When YFe<sub>6</sub>Ga<sub>6</sub> (space group Immm) is calculated with r2SCAN, the elongation of the equilibrium shape is 1.022, the flatness of the equilibrium shape is 1, the share of the equilibrium shape on its main form of face is 23 %, the mean surface energy of the equilibrium shape is 1.72 J/m², the formation energy of a 5 nm particle is -0.084 eV per atom and the sphericity of the equilibrium shape is 0.95.
We ran r2SCAN on RuO2 (space group P42/mnm) and found that its elongation of the equilibrium shape is 1.19, its flatness of the equilibrium shape is 1, its share of the equilibrium shape on its main form of face is 55.3 %, its mean surface energy of the equilibrium shape is 1.41 J/m², its formation energy of a 5 nm particle is -1.069 eV per atom and its sphericity of the equilibrium shape is 0.89.